crystal	space group	case	functional	remark	near-Fermi-level density of states (DOS, window half-width ≈ 0.2 eV) [states/eV per atom]
PTeY2	R-3m	(11-20) facet, 6.1 Å thick	HSE06	doubtful	0.279
FeNb2Pd	P4/mmm	(110) facet, 7.9 Å thick	HSE06	-	0.658
Y3NiZn2Al3	P-62m	(10-10) surface, 6.0 Å film	optB86b-vdW	-	0.992
AsS2Y3	Immm	(100) facet, 3.9 Å thick	r2SCAN	-	0.822